Q: What does DFT-r2SCAN give for Cs$_5$IrO$_6$ (space group #12)?
A: The average volume per atom is 22 Å³/atom.

Q: What does DFT-r2SCAN give for CeAgSi$_2$ (space group #63)?
A: The average volume per atom is 20 Å³/atom.

Q: What does r2SCAN+rVV10 give for SnICl (space group #62)?
A: The average volume per atom is 32 Å³/atom.

Task: estimate the r2SCAN+rVV10 result for Na$_3$LaHo$_2$Te$_6$ (space group #12).
Answer: average volume per atom 32 Å³/atom

Q: What does DFT-r2SCAN give for ditin(II) oxide sulfate (space group #114)?
A: The average volume per atom is 17 Å³/atom.

Task: estimate the DFT-r2SCAN result for Sr$_3$Ag$_8$ (space group #71).
Answer: average volume per atom 25 Å³/atom

Task: estimate the DFT-r2SCAN result for ordered Sr$_{0.5}$Ca$_{0.5}$Pt$_5$ (space group #47).
Answer: average volume per atom 18 Å³/atom

Q: What does DFT-r2SCAN give for Al8BC5 (space group R-3m)?
A: The average volume per atom is 12 Å³/atom.